According to r2SCAN+rVV10, a-Al-Mg-Zr-O (cation ratio Al:Mg:Zr = 63:21:16) (remark: a learned potential made the glass; this method failed its lab check; its conductivities tend to be low) has an Allen–Feldman (AF) thermal conductivity at T = 300 K of 1.33 W/(m K) and a thermal diffusivity D at T = 300 K of 0.517 mm²/s.
At the r2SCAN+rVV10 level, amorphous Ti39Y35Zr26 oxide (remark: a learned potential made the glass; this method failed its lab check; its conductivities tend to be low) shows an Allen–Feldman (AF) thermal conductivity at T = 300 K of 1.01 W/(m K) and a thermal diffusivity D at T = 300 K of 0.402 mm²/s.
According to r2SCAN+rVV10, amorphous In40Zn37Zr23 oxide (remark: a learned potential made the glass; this method failed its lab check; its conductivities tend to be low) has an Allen–Feldman (AF) thermal conductivity at T = 300 K of 0.828 W/(m K) and a thermal diffusivity D at T = 300 K of 0.325 mm²/s.
According to r2SCAN+rVV10, a-Hf-La-Sr-O (cation ratio Hf:La:Sr = 59:32:9) (remark: a learned potential made the glass; this method failed its lab check; its conductivities tend to be low) has an Allen–Feldman (AF) thermal conductivity at T = 300 K of 0.741 W/(m K) and a thermal diffusivity D at T = 300 K of 0.323 mm²/s.
According to r2SCAN+rVV10, amorphous germanium-tellurium-selenium-sulfur (28 at.% Ge, 22 at.% Te, 7 at.% Se and 43 at.% S) (remark: a learned potential made the glass; this method failed its lab check; its conductivities tend to be low) has an Allen–Feldman (AF) thermal conductivity at T = 300 K of 0.150 W/(m K) and a thermal diffusivity D at T = 300 K of 0.120 mm²/s.
According to r2SCAN+rVV10, a-Si0.744N0.256:H (10 at.% H, 2.348 g/cc) (remark: a learned potential made the glass; this method failed its lab check; its conductivities tend to be low) has an Allen–Feldman (AF) thermal conductivity at T = 300 K of 0.731 W/(m K) and a thermal diffusivity D at T = 300 K of 0.415 mm²/s.
According to r2SCAN+rVV10, amorphous Si9Ge7Te62Se22 (remark: a learned potential made the glass; this method failed its lab check; its conductivities tend to be low) has an Allen–Feldman (AF) thermal conductivity at T = 300 K of 0.122 W/(m K) and a thermal diffusivity D at T = 300 K of 0.107 mm²/s.
According to r2SCAN+rVV10, a-Hf-Zr-Al-La-O (cation ratio Hf:Zr:Al:La = 54:26:15:5) (remark: a learned potential made the glass; this method failed its lab check; its conductivities tend to be low) has an Allen–Feldman (AF) thermal conductivity at T = 300 K of 0.857 W/(m K) and a thermal diffusivity D at T = 300 K of 0.342 mm²/s.
At the r2SCAN+rVV10 level, amorphous Zr58La42 oxide (remark: a learned potential made the glass; this method failed its lab check; its conductivities tend to be low) shows an Allen–Feldman (AF) thermal conductivity at T = 300 K of 0.828 W/(m K) and a thermal diffusivity D at T = 300 K of 0.360 mm²/s.
According to r2SCAN+rVV10, a-SiB1.067C4.6 (2.917 g/cc) (remark: a learned potential made the glass; this method failed its lab check; its conductivities tend to be low) has an Allen–Feldman (AF) thermal conductivity at T = 300 K of 1.50 W/(m K) and a thermal diffusivity D at T = 300 K of 0.671 mm²/s.
At the r2SCAN+rVV10 level, a-SiC4.529N0.353 (2.705 g/cc) (remark: a learned potential made the glass; the alloy has partly unmixed; this method failed its lab check; its conductivities tend to be low) shows an Allen–Feldman (AF) thermal conductivity at T = 300 K of 1.45 W/(m K) and a thermal diffusivity D at T = 300 K of 0.728 mm²/s.
At the r2SCAN+rVV10 level, amorphous germanium-tellurium-selenium-sulfur (37 at.% Ge, 30 at.% Te, 14 at.% Se and 19 at.% S) (remark: a learned potential made the glass; this method failed its lab check; its conductivities tend to be low) shows an Allen–Feldman (AF) thermal conductivity at T = 300 K of 0.143 W/(m K) and a thermal diffusivity D at T = 300 K of 0.112 mm²/s.
At the r2SCAN+rVV10 level, a-Al-La-Si-O (cation ratio Al:La:Si = 54:31:15) (remark: a learned potential made the glass; this method failed its lab check; its conductivities tend to be low) shows an Allen–Feldman (AF) thermal conductivity at T = 300 K of 0.814 W/(m K) and a thermal diffusivity D at T = 300 K of 0.380 mm²/s.
At the r2SCAN+rVV10 level, amorphous Zr38Nb33Hf29 oxide (remark: a learned potential made the glass; this method failed its lab check; its conductivities tend to be low) shows an Allen–Feldman (AF) thermal conductivity at T = 300 K of 0.886 W/(m K) and a thermal diffusivity D at T = 300 K of 0.364 mm²/s.
At the r2SCAN+rVV10 level, amorphous Si/Al-doped TeO2 (10 cation % Si and 7 cation % Al) (remark: a learned potential made the glass; this method failed its lab check; its conductivities tend to be low) shows an Allen–Feldman (AF) thermal conductivity at T = 300 K of 0.527 W/(m K) and a thermal diffusivity D at T = 300 K of 0.257 mm²/s.
According to r2SCAN+rVV10, amorphous boron-carbon-nitrogen (24 at.% B, 61 at.% C and 15 at.% N, 3.048 g/cc) (remark: a learned potential made the glass; the glass is under strong stress; this method failed its lab check; its conductivities tend to be low) has an Allen–Feldman (AF) thermal conductivity at T = 300 K of 2.11 W/(m K) and a thermal diffusivity D at T = 300 K of 0.953 mm²/s.
According to r2SCAN+rVV10, amorphous Sn13Sb6Ge5Se76 (remark: a learned potential made the glass; this method failed its lab check; its conductivities tend to be low) has an Allen–Feldman (AF) thermal conductivity at T = 300 K of 0.140 W/(m K) and a thermal diffusivity D at T = 300 K of 0.107 mm²/s.
According to r2SCAN+rVV10, a-Hf22.2Si6.9Zr5.5O57.5N7.8 (remark: a learned potential made the glass; this method failed its lab check; its conductivities tend to be low) has an Allen–Feldman (AF) thermal conductivity at T = 300 K of 0.757 W/(m K) and a thermal diffusivity D at T = 300 K of 0.315 mm²/s.
According to r2SCAN+rVV10, amorphous Ge6S50Te44 (remark: a learned potential made the glass; this method failed its lab check; its conductivities tend to be low) has an Allen–Feldman (AF) thermal conductivity at T = 300 K of 0.139 W/(m K) and a thermal diffusivity D at T = 300 K of 0.111 mm²/s.
According to r2SCAN+rVV10, a-Ta-Ge-Ba-O (cation ratio Ta:Ge:Ba = 67:24:9) (remark: a learned potential made the glass; this method failed its lab check; its conductivities tend to be low) has an Allen–Feldman (AF) thermal conductivity at T = 300 K of 0.612 W/(m K) and a thermal diffusivity D at T = 300 K of 0.287 mm²/s.
According to r2SCAN+rVV10, a-Al30.4Mg14.3O45.9N9.4 (remark: a learned potential made the glass; this method failed its lab check; its conductivities tend to be low) has an Allen–Feldman (AF) thermal conductivity at T = 300 K of 1.47 W/(m K) and a thermal diffusivity D at T = 300 K of 0.608 mm²/s.
According to r2SCAN+rVV10, amorphous germanium-sulfur (18 at.% Ge and 82 at.% S) (remark: a learned potential made the glass; this method failed its lab check; its conductivities tend to be low) has an Allen–Feldman (AF) thermal conductivity at T = 300 K of 0.164 W/(m K) and a thermal diffusivity D at T = 300 K of 0.126 mm²/s.
At the r2SCAN+rVV10 level, a-Hf-Al-Zr-Ta-O (cation ratio Hf:Al:Zr:Ta = 60:16:16:8) (remark: a learned potential made the glass; this method failed its lab check; its conductivities tend to be low) shows an Allen–Feldman (AF) thermal conductivity at T = 300 K of 0.849 W/(m K) and a thermal diffusivity D at T = 300 K of 0.338 mm²/s.
According to r2SCAN+rVV10, amorphous In40Sn29Ge19Zn12 oxide (remark: a learned potential made the glass; this method failed its lab check; its conductivities tend to be low) has an Allen–Feldman (AF) thermal conductivity at T = 300 K of 0.736 W/(m K) and a thermal diffusivity D at T = 300 K of 0.300 mm²/s.